Calculated properties

GeSi7C7Sn in P3m1, +1% uniaxial strain along [0001], other dimensions held; GFN1-xTB (tight binding); DOS near EF (about ±0.4 eV): 0.058 states/eV per atom; strain energy per atom: 1.454 meV per atom; uniaxial stress σ (positive in tension): 3.567 GPa
In2SeS in P-6m2; PBE+D3(BJ); mean atomic volume: 28 Å^3/atom
LiFeO2 in P63mc; DFT (r2SCAN) (remark: not the ground state); magnetic moment: 1.2 μ_B/atom
Ni4Co2FeMn in Pmm2; DFT (PBEsol); lattice parameter a: 3.477 Å; length of lattice vector b: 3.491 Å; lattice constant c: 6.991 Å; volumetric mass density: 9.068 g/cm³; average nearest-neighbour interatomic distance: 2.451 Å; minimum distance from Co to its nearest neighbors: 2.442 Å
CrWTaAsP2 in Cm; DFT (LDA); DOS near EF (about ±0.4 eV): 0.582 states/eV per atom
V2Al3As3 in R32, ISPIN = 1; RPBE (remark: doubtful: it includes the strain energy of another functional's geometry); energy relative to the solution obtained from ferromagnetic initial spins: 146.4 meV per V atom
LuLaO3 in P3m1, -2% (0001) biaxial strain; DFT (PBEsol); mean atomic volume: 14 Å^3/atom
SnFe2BaO6 in R3; SCAN; magnetic moment: 0.0 μ_B/atom